First-principles data

low-density a-InGaZnO4 (ρ = 5.53 g/cm³), O atom (bonded to 2 Ga and 1 Zn; 2.78 Å from the defect) at an O vacancy holding one H (charge -1; as H on metal; the missing O was bonded to 1 In, 2 Ga and 1 Zn; nearest metals Ga at 1.8 Å, In at 2.5 Å, Ga at 2.5 Å, Zn at 2.7 Å and Zn at 2.9 Å) by r2SCAN meta-GGA (remark: not checked against measurements; a learned potential made the glass; it may ionize in a larger cell; metals trap two of the electrons, and in HSE06 such forms are almost never as stable as charge +1; includes a lasting rearrangement of the glass; without the cell's charged background, about 0.2 eV higher per unit of positive charge; with the core hole its sign may differ) → O 1s binding energy shift without final-state effects, relative to the O average in the defect-free film 0.33 eV, ΔE_B(O 1s, initial state) with respect to the same site in the defect-free cell -0.18 eV